Simulation summary

Calculations on the nearest metal to an H on metal at an O vacancy holding two H (charge 0) in amorphous InGaZnO4 of low density (4.75 g/cm³) with HSE06 ΔSCF on r²SCAN geometries (remark: not checked against measurements; a learned potential made the glass; some sites include a lasting rearrangement of the glass) yield a core-level Ga 2p binding-energy shift (relative to its element's mean in the defect-free film, mean over 8 sites where that is Ga) of 0.01 eV, a core-level Ga 2p binding-energy shift (relative to its element's mean in the defect-free film, lowest of 8 sites where that is Ga) of -0.25 eV, a core-level Ga 2p binding-energy shift (relative to its element's mean in the defect-free film, highest of 8 sites where that is Ga) of 0.30 eV, a scatter (1σ) of the core-level Ga 2p binding-energy shift (over 8 sites where that is Ga) of 0.20 eV, a core-level In 3d binding-energy shift (relative to its element's mean in the defect-free film, mean over 6 sites where that is In) of 0.11 eV and a core-level In 3d binding-energy shift (relative to its element's mean in the defect-free film, lowest of 6 sites where that is In) of -0.16 eV.

With r2SCAN, we obtain for F on As's site in Ga7AlAs8 (space group F-43m) (an ordered alloy, on the 16e site with 1 Al + 3 Ga neighbours at a mean 2.45 Å) a Bader charge of the F atom (defect charge +2) of -0.92 e and a Bader charge of the F atom (defect charge 0) of -0.94 e.

Calculations on the band of the O-H stretch of OH bonded to two Hf (2 modes per cell) at the reacting site before the step O-H* + HfCp2Cl2 → O-Hf(C5H5)2Cl* + HCl on hydroxylated m-HfO$_{2}$($\bar{1}$11) with 2.3 terminal and 2.3 bridging OH groups per nm² (cell area 1.3 nm²) with r²SCAN+rVV10 (remark: such values missed their lab check in r2SCAN+rVV10; other bonds also changed, which the equation doesn't show) yield a harmonic wavenumber of the band's lowest mode of 3754 cm-1 and a harmonic wavenumber of the band's highest mode of 3764 cm-1.

Calculations on the TS of the protolysis Ga(C$_{2}$H$_{5}$)(NH$_{2}$)$_{2}$(g) + NH$_{3}$(g) → Ga(NH$_{2}$)$_{3}$(g) + C$_{2}$H$_{6}$(g) (via the spin-singlet route) with ωB97X-D3(BJ) yield a H-C distance (forming bond) of 1.44 Å and a H-C Mayer bond order (forming bond) of 0.43.

With r²SCAN+rVV10, we obtain for a Mo vacancy near the amorphous HfO$_{2}$/monolayer MoS$_{2}$ interface (3.1 Å into the 2D MoS$_{2}$ monolayer from interface 2, 6 S nearest neighbours) (remark: one site in one model; a metastable level in HSE06; the carrier is trapped on other atoms nearby; not converged with the cell's size; the same calculation in HSE06 missed its lab check) a transition level above valence band of monolayer MoS2 (+1/0) of 0.80 eV.

Calculations on a C atom (bonded to 3 H and C; one of 2 alike) of intact adsorbed Ru(EtCp)2 on distorted cubic TaN(100) without adsorbates (surface coverage 0.65 nm⁻²) with r²SCAN ΔSCF on r²SCAN+rVV10 geometries (remark: not checked against measurements; the thin slab distorts; the surface is metastable, as it has a lower form; a lower magnetic state wasn't used; partly dissociated, with a bond stretched by over 18%; the slab is probably too thin, so it may be 0.4 eV off; a bond of the surface opens) yield an initial-state part of the C 1s shift (relative to C bonded to 3 H and C in gaseous Ru(EtCp)2, after adding the adsorbate-free surface's work function) of 0.31 eV.

Calculations on the homogeneous gas reaction in which Co(CH$_{2}$CHCH$_{2}$)(CO)$_{3}$ and SiCl$_{4}$ swap ligands to yield CoCl(CO)$_{3}$ and SiCl$_{3}$CH$_{2}$CHCH$_{2}$ with CCSD(T)//ωB97X-D3(BJ) (remark: not checked against measurements; a large T1 diagnostic) yield a reaction enthalpy at 298 K of 68.5 kJ/mol.

Calculations on the dissociation of adsorbed CH$_{3}$C(O)$_{2}$CHC(CH$_{3}$)O into adsorbed CH$_{3}$C(O)$_{2}$CHC(CH$_{2}$)O and H on Rh(100) with RPBE//rev-vdW-DF2 yield an activation barrier from the adsorbed reactant of 0.31 eV.

With PBEsol on rescaled r²SCAN geometries, we obtain for cleavage fracture on a (111) plane decorated with Zr_Co substitutional defects in CoSi$_{2}$ (space group Fm$\bar{3}$m, No. 225) (fluorite prototype, 2.05 Zr/nm² or 1 per 4 primitive cells in the plane, uncharged cell, cleavage between planes with d = 1.53 Å, Si outermost on both fracture surfaces) (remark: not checked against measurements) a change in the relaxed work of separation per Zr atom (its segregation energy from the crystal to the new surface, negative if it embrittles) of -1.81 eV, a relative change in the relaxed work of separation (from the pure crystal's) of -17.3 % and a relaxed work of separation (both faces together) of 2.83 J/m².

Calculations on the etch reaction CaO(s) + 2 HCl(g) + NH3(g) → CaCl2(NH3)(g) + H2O(g) of bulk crystalline CaO (space group Fm-3m) with r²SCAN+rVV10 yield an overall reaction energy per atom removed of -0.13 eV.

With r²SCAN+rVV10, we obtain for the Pt(111)/w-Al$_{0.67}$Sc$_{0.33}$N(0001)/Pt(111) capacitor in short circuit (8 cation planes thick, ordered alloy with zigzag chains of the rarer cation, fcc Pt strained to fit the film, abrupt single-domain model, polarized from bottom to top, with one added H atom in the layer of cation plane 2 from the bottom, one per 55 Å², neutral cell, planes counted from the interface that the polarization points away from) (remark: not checked against measurements) a density of states at the Fermi level in cation plane 7 of 0.0088 per eV per cation and a density of states at the Fermi level in cation plane 8 of 0.017 per eV per cation.

Calculations on a Si dangling bond (backed by two Si and one Ge) near the interface of SiO2 on Si0.5Ge0.5(001) strained to Si (0.8 Å into the Si0.5Ge0.5 from interface 2, total charge +1, reaction: Si-H + H in a bond of the channel → bare Si + H2) with r2SCAN (remark: one path at one site in one model; the reactants have a lower arrangement; the same calculation in HSE06 missed its lab check) yield a forward barrier of 0.80 eV and a reaction energy (final less initial state) of 0.38 eV.